We ran DFT (r2SCAN) on Al at the symmetric [11̄00] tilt grain boundary with (112̄4) boundary plane in hcp Ru (Ru substitutional site, 1.8 Å off the boundary plane, 1 solute/0.65 nm²) (remark: this method missed its lab check) and found that its impurity segregation energy with respect to the substitutional position in bulk Ru (negative = attractive) is -0.17 eV.